crystal & space group & system & theory & result \\
\hline
Ca$_3$GeSi$_2$O$_9$ & P$\bar{1}$, triclinic & - & r²SCAN+U, scaled to measurement & energy of Mn²⁺'s emission from r2SCAN+U 1.97 eV \\
Ba$_3$Sr$_4$O$_7$ & Immm, orthorhombic & neutral oxygen-site vacancy, O-rich & r2SCAN & formation energy 6.41 eV \\